Calculated properties

Compound; Space group; System; Theory; Remark; Result; experiment
tetragonal TiCo8; I4/mmm, no. 139; neutral titanium on the cobalt site (next to 10 Co and 2 Ti), titanium-rich, 27 atoms/cell; SOGGA; doubtful: it includes the strain energy of another functional's geometry; E_form -0.89 eV; -
NpIrSn; P-62m; Sb substituting for Sn, 1 in 9; LDA; -; "near-Fermi-level density of states (DOS, window half-width ≈ 0.4 eV) 2.209 states/eV per atom; spin polarisation near the Fermi level 84.79 %; total spin magnetic moment of the cell 30.52 Bohr magnetons; largest local magnetic moment (spin contribution) 3.266 Bohr magnetons"; -
orthorhombic copper zinc silicon selenide; Pmn2_1, no. 31; antimony incorporated on the copper sublattice, site fraction 1/8; GW (G0W0@r2SCAN); -; "calculated largest energy gap near the Fermi level 0.981 eV; calculated gap between the highest occupied and lowest unoccupied levels 0.981 eV"; undoped Cu2ZnSiSe4 (wurtz-stannite, Pmn21): band gap 2.2 eV (300 K, indirect)
tetragonal Sr2AuAg3Al4; P-4m2, no. 115; neutral strontium self-interstitial, vs. pure elements, 30 atoms/cell; HSE06; doubtful: it includes the strain energy of another functional's geometry; E_form 2.82 eV; -
cubic ordered W0.875Mo0.125; Im-3m, no. 229; -; PBEsol; -; near-Fermi-level density of states (DOS, window half-width ≈ 0.4 eV) 0.496 states/eV per atom; -
La2Pd4As3P; P-4m2; neutral Pd vacancy (site 3 of 3), 40-atom cell, from the pure elements; PBEsol; -; E_form 1.60 eV; -
tetragonal PdCuSn; I4/mmm, no. 139; neutral tin on the copper site, simulation box of 30 atoms; PBEsol; -; near-Fermi-level density of states (DOS, window half-width ≈ 0.4 eV) 0.326 states/eV per atom; -
MgCdZn6O8; P3m1; neutral Zn vacancy (site 2 of 2), 32-atom cell; SCAN+rVV10; -; "total spin magnetic moment of the cell 1.998 Bohr magnetons; largest local magnetic moment (spin contribution) 0.454 Bohr magnetons"; -
hexagonal La3Pd2CuIn3; P-62m, no. 189; -; r²SCAN; -; atomic volume 23.9 Å³/atom; -
Au2AgZn4; R-3m; (0001) surface, 6.9 Å film; MACE-MPA-0 (machine-learned potential); -; surface energy 0.74 J/m2; -
orthorhombic In3Al2As4Sb; Imm2, no. 44; -; r²SCAN; -; formation energy from the elements -0.41 eV/atom; -
vanadium diboride; -; (10-11) film, ca. 8 Å thick, outermost vanadium exchanged for tantalum; PBEsol; -; E_vac − EF 4.44 eV; -
tetragonal Hf4N5; I4/m, no. 87; carbon incorporated on the nitrogen sublattice (4-fold site), site fraction 1/20; BEEF-vdW; doubtful: it includes the strain energy of another functional's geometry; substitutional energy 2.44 eV; -
Ta2RuNiSn2; I-42d; -; r²SCAN; -; electron effective mass 0.64 m_0; -
orthorhombic Nb2MnFe2Al; Cmcm, no. 63; -; PBEsol+DMFT; -; "maximum long-time d-shell magnetic moment in the paramagnetic phase 1.568 Bohr magnetons; largest equal-time local magnetic moment of any d shell 2.482 Bohr magnetons; mass enhancement m*/m 2.694"; -
trigonal Sn3Ge3Se5Te; P3m1, no. 156; antimony incorporated on the tin sublattice (site 2 of 3), site fraction 1/9; HSE06; -; calculated gap between the highest occupied and lowest unoccupied levels 0.000 eV; -
orthorhombic KVHFCl2; Pmmm, no. 47; -; HSE06; -; largest local magnetic moment (spin contribution) 1.878 Bohr magnetons; -
tetragonal CaPtPdGa2; P4/nmm, no. 129; neutral gallium on the palladium site, simulation box of 30 atoms; r2SCAN+D3(BJ); -; near-Fermi-level density of states (DOS, window half-width ≈ 0.4 eV) 0.448 states/eV per atom; -
cubic UNi2In; Fm-3m, no. 225; zirconium incorporated on the uranium sublattice, site fraction 1/8; PBEsol; -; "a 6.362 angstrom; average of the 8 shortest interatomic distances from the doping site 2.827 angstrom; ΔV_atom/V_atom -0.676 %"; -
orthorhombic Y2AgSe; Cmcm, no. 63; (001) slab, 8.3 Å thick; PBEsol; -; near-Fermi-level density of states (DOS, window half-width ≈ 0.2 eV) 0.734 states/eV per atom; -
orthorhombic Ti5Sn; Cmmm, no. 65; (100) slab, 4.0 Å thick; r²SCAN; -; surface energy 1.73 J/m2; -
monoclinic Be2Zn2TeS3; Cm, no. 8; -; DD-RSH-CAM; -; calculated energy gap 3.33 eV; -
tetragonal BeAg2SnTe4; I-42m, no. 121; (100) slab, 6.1 Å thick; HSE06; -; calculated direct band gap 1.335 eV; -
thortveitite-type indium disilicate; -; yttrium incorporated on the indium sublattice, site fraction 1/8; PBEsol; -; substitutional energy -5.37 eV; -